At the rSCAN level, ZnAl4As4Se (R3m, rhombohedral) shows an effective mass of electrons of 0.34 mₑ.
At the PBEsol+D3 level, a two-dimensional structure of SrO4Cl2 (Ccce, orthorhombic) (2 layers) shows an effective mass of electrons of 0.70 mₑ.
At the GAM level, AgZnPS4 (I-4, tetragonal) (remark: doubtful) shows an effective mass of electrons of 2.21 mₑ.
According to r2SCAN+rVV10, NaBa4Ta3O12 (Im-3m) has an effective mass of electrons of 0.81 mₑ.
According to DFT-PBEsol, Li3PSSe3 (Cm, monoclinic) has an effective mass of electrons of 1.19 mₑ.
At the DFT-PBEsol level, ordered LiBr0.5I0.5 (Cm, monoclinic) shows an effective mass of electrons of 0.37 mₑ.
At the DFT (LDA) level, a sheet of SiC (R3m) (1 layer) shows an effective mass of electrons of 0.38 mₑ.
At the r2SCAN+D3(BJ) level, the magnesium vanadium chloride MgV2Cl6 (C2/m, monoclinic) (remark: not the ground state; doubtful) shows an effective mass of electrons of 1.95 mₑ.
At the DFT-PBEsol level, NaB6C (Amm2, orthorhombic) shows an effective mass of electrons of 0.35 mₑ.
At the optPBE-vdW level, the beryllium mercury sulfide BeHg2S3 (Cmc21, orthorhombic) shows an effective mass of electrons of 0.12 mₑ.
According to DFT-HSE06, Ba2PoMnO6 (Fm-3m, cubic) (remark: not the ground state; doubtful) has an effective mass of electrons of 0.27 mₑ.
At the N12-SX level, ordered CdSe0.5Te0.5 (I-42d, tetragonal) shows an effective mass of electrons of 0.10 mₑ.
According to DFT-PBEsol, ordered BiSb2O4Br0.5Cl0.5 (I4/mmm, tetragonal) has an effective mass of electrons of 0.27 mₑ.
According to HSE06+D3(BJ), a two-dimensional structure of CuSO4 (P21/m, monoclinic) (2 layers) (remark: not the ground state; doubtful) has an effective mass of electrons of 3.06 mₑ.
According to r2SCAN+D3(BJ), the potassium indium phosphide KInP (P-1, triclinic) (remark: doubtful) has an effective mass of electrons of 0.40 mₑ.
At the TASK level, Ga6N5P (R3, rhombohedral) shows an effective mass of electrons of 0.18 mₑ.